First-principles data

r²SCAN+U run on Y2ZnCrO6 in P-1 finished: Curie point Tc = 16 K, magnetic transition temperature from mean-field theory (MFT) = 21 K, Curie-Weiss temperature θCW = 21 K, spin-wave bandwidth = 9.0 meV, spin-wave stiffness = 23 meV Å², exchange constant A = 0.17 pJ/m
r²SCAN+rVV10 run on tetragonal Ag2Sb3Te3Se2 in I4/mmm, #139 finished: CIELAB lightness = 86, CIELAB a* = 0.00, colour coordinate b* = 0.00, CIE 1976 a,b chroma = 0.00